Within WC, a (010)-oriented In$_{2}$GaP$_{3}$ surface (Imm2, orthorhombic) (thickness t = 18.2 Å) (remark: doubtful: it includes the strain energy of another functional's geometry) is found to have a specific surface energy of 0.72 J m-2.

a (010)-oriented ordered Sn$_{0.5}$Ge$_{0.5}$O$_{2}$ surface (Cmmm, orthorhombic) (thickness t = 13.3 Å) was studied in GGA-PBE, where its mean nearest-neighbour (NN) spacing equals 1.954 Å, its film thickness measured between the outermost atomic centers equals 12.59 Å and its shortest interatomic distance d$_{min}$ equals 1.865 Å.